Computed values

Compound & System & Functional & Remark & Electron affinity (from the bulk band edge, mean of both faces) [eV] \\
\hline
antipolar Pbca ZrO₂ (211) slab in vacuum (5 cation layers) & planes indexed in a 10.1 × 5.3 × 5.1 Å lattice, strained by -3% along both in-plane axes, bare surfaces & one-shot HSE06 on r2SCAN+rVV10 orbitals and geometries & not checked against measurements; the k-mesh can miss a band edge & 2.21 \\